DFT results

| compound | space group | theory | result |
|---|---|---|---|
| Sn₂HgSeTe₂ | #139 | PBEsol | frequency of the lowest Γ-point optical mode (negative values denote imaginary frequencies) -26.31 1/cm |
| Bi₆TeO₁₂ | #148 | r2SCAN | computed bandgap 2.82 eV |